* Ti5Rh4Pd in P4/mmm: HSE06 (remark: doubtful: it includes the strain energy of another functional's geometry) enthalpy of formation -0.8 eV per atom
* orthorhombic Pt6NiZn2 (001) in Fmmm, orthorhombic, d_slab = 11.7 Å: PET-OMat-S (machine-learned potential) surface energy 1.7 J/m2